{"formula": "Ti48Si12C40 (amorphous)", "case": "amorphized by a melt-quench cycle", "xc": "r2SCAN on PBEsol geometries", "remark": "some light atoms bonded to each other; a learned potential made the glass", "electronic density of states at the Fermi energy [states/(eV atom)]": 0.43}
{"formula": "amorphous Ga-Zn oxide (Ga:Zn = 1:2)", "case": "Ga atom (bonded to 4 O; 3.74 Å from the defect) at an O vacancy (charge 0; the missing O was bonded to 1 Ga and 3 Zn; nearest metals Ga at 1.4 Å, Zn at 2.0 Å, Zn at 2.4 Å, Zn at 2.5 Å and Ga at 3.4 Å)", "xc": "r2SCAN meta-GGA", "remark": "not checked against measurements; a learned potential made the glass; includes a lasting rearrangement of the glass; with the core hole its sign may differ", "initial-state gallium 1s core-electron binding energy minus its mean value in the film without defects [eV]": 0.12, "initial-state Ga 1s core-level binding energy shift relative to the same atom in the defect-free structure [eV]": -0.17}
{"formula": "zinc-blende gallium monoarsenide", "case": "Mo_{i} migration, path: the lowest for long-range travel, charge +2", "xc": "r2SCAN meta-GGA", "remark": "a change of spin could lower the barrier; this method missed its lab check", "migration barrier at a hydrostatic volumetric strain of -1.5% [eV]": 1.548, "migration barrier at a hydrostatic volumetric strain of +1.5% [eV]": 1.342, "migration energy at -2% biaxial strain in the (001) plane for the most favorable orientation [eV]": 1.566, "migration energy at +2% biaxial strain in the (001) plane for the most favorable orientation [eV]": 1.289, "minimum hopping barrier among orientations at ε = -1% under uniaxial stress σ ∥ [110] [eV]": 1.465, "minimum hopping barrier among orientations at ε = +1% under uniaxial stress σ ∥ [110] [eV]": 1.395}
{"formula": "cyclo[C(CH3)CH(SiI2)CHCHCH] adsorbate on the Sc/Si-terminated (010) surface of ScSi (axis setting c < a < b)", "xc": "rev-vdW-DF2", "remark": "some starts fell apart, so it may be short-lived", "max. Si-I bond length (adsorbate) [angstrom]": 2.80}
{"formula": "amorphous In-Ga-Zn oxide (In:Ga:Zn = 1:4:1)", "case": "O vacancy with one H 4.3 Å away (charge 0; as H on metal; the missing O was bonded to 3 Ga; the metals nearest to the vacant site are Ga at 1.7 Å, Zn at 2.0 Å, In at 2.1 Å, Ga at 3.1 Å and Zn at 3.4 Å)", "xc": "HSE06 hybrid DFT", "remark": "not checked against measurements; a learned potential made the glass", "ΔE vs. the mean of the q+1 and q−1 charge states (state q never stable if ΔE > 0) [eV]": 1.54}
{"formula": "gas-phase formation of HfH4 and AlH2F from HfH3F and AlH3 via ligand exchange", "xc": "ωB97M-V//ωB97X-D3(BJ)", "remark": "not checked against measurements", "enthalpy of reaction at 298 K [kJ/mol]": 65.0, "reaction free energy ΔG at 100 °C and 1 bar [kJ/mol]": 65.3, "reaction free energy ΔG at 200 °C and 1 bar [kJ/mol]": 65.4, "reaction free energy ΔG at 300 °C and 1 bar [kJ/mol]": 65.5, "reaction free energy ΔG at 400 °C and 1 bar [kJ/mol]": 65.6}
{"formula": "aqueous [VO(NH3)(OH)(H2O)3]⁺", "case": "distorted octahedral, doublet", "xc": "ωB97M-V/SMD//B3LYP-D4 with no outer waters", "spin density condensed to the vanadium atom": 1.12}
{"formula": "non-crystalline GeS2", "case": "one CO2 molecule, at one cell's bottleneck, in a ring of 10 Ge and 10 S atoms, centred 2.76 Å from the nearest atom of the undisturbed glass, closest contact O to S 2.96 Å, at the transition state", "xc": "r2SCAN+rVV10", "remark": "a learned potential made the glass", "highest harmonic vibrational wavenumber of the guest in the rigid glass [cm-1]": 2400, "2nd highest guest harmonic frequency in the frozen-host approximation [cm-1]": 1350, "3rd highest harmonic vibrational wavenumber of the guest in the rigid glass [cm-1]": 630, "harmonic vibrational frequency of the guest's 4th highest mode with the glass atoms frozen [cm-1]": 620, "harmonic vibrational frequency of the guest's 5th highest mode with the glass atoms frozen [cm-1]": 160, "harmonic vibrational frequency of the guest's 6th highest mode with the glass atoms frozen [cm-1]": 110}